- SrCaIr2Si2 (space group P4mm), neutral vacancy on the Ca sublattice (VCa), 24 atoms per supercell, pure elements as reference: HSE06 hybrid DFT (remark: doubtful: it includes the strain energy of another functional's geometry) formation energy 2.3 eV